formula	space group	case	method	work function [eV]
Nb7Rh6	R-3m	(10-11) surface, 4.4 Å film	LDA	4.0
CaMgBi	I4/mmm	(100) surface, 9.0 Å film	r2SCAN	3.7
Hf<sub>2</sub>GaN	R3m	(11-20) surface plane, film thickness 9.5 Å	HSE06	3.4
PtCu<sub>3</sub>	I4/mmm	(100) surface plane, film thickness 7.4 Å	HSE06	4.8
EuHg	Pm-3m	(110) surface, 10.7 Å film	BEEF-vdW	3.2
Zr2RuGe2	P4/mbm	(100) surface, 6.4 Å film	r2SCAN+D3(BJ)	4.0
Ba<sub>4</sub>Au<sub>3</sub>	R-3m	(10-11) surface plane, film thickness 9.4 Å	r2SCAN	2.5
IrCo4	I4/m	(101) surface, 8.9 Å film	r2SCAN	4.5